First-principles data

[r2SCAN+U] BaCr2(SeO3)4 (P-1): electron m* at 12° relative to [1−1−1] = 1.3 mₑ, electron m* at 14° relative to [11−1] = 2.4 mₑ, electron m* at 24° relative to [1−11] = 5.4 mₑ
[r²SCAN] Ca2P2Se6 (P21/c): electron effective mass at 15° from the normal to the bc plane = 0.76 mₑ, electron effective mass at 15° from the c axis = 2.4 mₑ, electron effective mass me* along the b direction = 4.9 mₑ
[r²SCAN] BVO (Cmcm): a-axis electron effective mass = 0.65 mₑ, electron effective mass me* along the b direction = 1.2 mₑ, electron effective mass me* along the c direction = 3.3 mₑ
[r2SCAN+rVV10] Al2TeS2 (I41md): electron eff. mass (ab plane) = 0.49 mₑ, electron effective mass me* along the c direction = 0.58 mₑ
[r2SCAN+rVV10] BaSiSe3 (C2/m): electron effective mass me* along the b direction = 0.68 mₑ, a-axis electron effective mass = 0.84 mₑ, out-of-plane (⊥ ab) electron effective mass m* = 1.4 mₑ
[r²SCAN] Ag4(SeO4)I2 (Pna21): a-axis electron effective mass = 0.24 mₑ, electron effective mass me* along the b direction = 0.25 mₑ, electron effective mass me* along the c direction = 0.27 mₑ
[r²SCAN] LiAuF5 (P-1): electron m* at 13° relative to [1−1−1] = 15 mₑ, electron m* at 6° relative to [101] = 25 mₑ
[r2SCAN+rVV10] Cs3Rb2Cl3F2 (I4/mmm): electron eff. mass (ab plane) = 0.44 mₑ, electron effective mass me* along the c direction = 0.59 mₑ